{"compound": "barium copper sulfur fluoride", "space_group": "No. 129", "method": "GGA-PBEsol", "lowest Γ-point phonon frequency excluding acoustic modes (imaginary reported as negative) [cm-1]": 54.33, "average electronic part of the relative permittivity": 5.790, "static refractive index n(0) averaged over directions": 2.406}
{"compound": "Bi₂CaS₄", "space_group": "No. 97", "method": "MS2", "effective mass of electrons [m_e]": 0.32}
{"compound": "Sb₅Se₄", "space_group": "No. 87", "method": "TM", "near-Fermi-level density of states (DOS, window half-width ≈ 0.2 eV) [states/eV per atom]": 0.342}
{"compound": "SrMoS4", "space_group": "I41/amd", "method": "GLLB-SC", "calculated bandgap [eV]": 2.1}